DFT results

zinc-blende SiC (3C, F-43m) containing 4.5×10²⁰ P atoms/cm³ in place of 0.926% of the Si atoms (neutral dopants in a periodic supercell, undoped r2SCAN lattice parameters, without SOC) was studied in LAK on r2SCAN geometries (remark: the same calculation in HSE06 missed its lab check), where its calculated dopant-induced band-gap change ΔE<sub>g</sub> between host-derived band edges equals -0.023 eV.
zinc-blende SiC (3C, F-43m) containing 7.6×10²⁰ N atoms/cm³ in place of 1.56% of the C atoms (neutral dopants in a periodic supercell, undoped r2SCAN lattice parameters, without SOC) was studied in LAK on r2SCAN geometries (remark: the same calculation in HSE06 missed its lab check), where its calculated dopant-induced band-gap change ΔE<sub>g</sub> between host-derived band edges equals -0.031 eV.
Within LAK on r2SCAN geometries, ZnO (space group P63mc) with 2.08% Zr occupancy of the Zn sites (8.8×10²⁰ Zr atoms per cm³) (neutral dopants in a periodic supercell, undoped r2SCAN lattice parameters, without SOC) (remark: the same calculation in HSE06 missed its lab check) is found to have a calculated dopant-induced band-gap change ΔE<sub>g</sub> between host-derived band edges of -0.006 eV.
GaAs (F-43m) with Be on 3.12% of the Ga sites (6.9×10²⁰ cm⁻³) (periodic array of neutral dopants, at the undoped r2SCAN lattice, no spin-orbit coupling) was studied in r2SCAN (remark: the same calculation in HSE06 missed its lab check), where its calculated dopant-induced band-gap change ΔE<sub>g</sub> between host-derived band edges equals 0.030 eV.
bulk GaN (P63mc) in which tin occupies 2.78% of the gallium positions (impurity density 1.2×10²¹ cm⁻³) (neutral dopants in a periodic supercell, undoped r2SCAN lattice parameters, without SOC) was studied in HSE06 on r2SCAN geometries (remark: this method missed its lab check), where its calculated dopant-induced band-gap change ΔE<sub>g</sub> between host-derived band edges equals -0.231 eV.
Within LAK on r2SCAN geometries, SiGe (F-43m) with Sn on 1.56% of the Ge sites (3.7×10²⁰ cm⁻³) (ordered alloy, periodic array of neutral dopants, at the undoped r2SCAN lattice, no spin-orbit coupling) (remark: the same calculation in HSE06 missed its lab check) is found to have a calculated dopant-induced band-gap change ΔE<sub>g</sub> between host-derived band edges of -0.013 eV.
Within HSE06 on r2SCAN geometries, InAs (F-43m) with a substitutional phosphorus concentration of 1.1×10²¹ cm⁻³ (6.25% of the arsenic sublattice) (periodic dopant array, charge state q = 0, cell fixed to the undoped r2SCAN+rVV10 lattice, no SOC) (remark: this method missed its lab check) is found to have a calculated dopant-induced band-gap change ΔE<sub>g</sub> between host-derived band edges of 0.022 eV.
the 2H polytype of WSe<sub>2</sub> (P63/mmc) with tantalum replacing 12.5% of the tungsten (2.0×10²¹ dopant atoms per cm³) (non-SOC calculation, bulk layered phase, ordered array of charge-neutral dopants, undoped lattice constants from r2SCAN+rVV10) was studied in LAK on r2SCAN+rVV10 geometries (remark: the same calculation in HSE06 missed its lab check), where its calculated dopant-induced band-gap change ΔE<sub>g</sub> between host-derived band edges equals -0.104 eV.